Li<sub>2</sub>SrBr<sub>4</sub> (Imma) | r2SCAN | volume per atom: 29.3 Å^3/atom